First-principles data

formula & symmetry & theory & calculated E_gap [eV] \\
\hline
barium iridium antimonide (BaIr₂Sb₂) & I4/mmm & DFT-HSE06 & 0.00 \\